First-principles data

AlS (P63/mmc) | a model fitted to full electron-phonon transport (PBEsol, on bands fitted to HSE06's) | optimal orientation-averaged p-type S²σ from a model fitted to full e-ph matrix elements 12 μW/(cm K²)
Sr2Ge3O8 (C2/m) | r2SCANh (remark: without LO-TO splitting) | ω_max(Γ) 727 cm⁻¹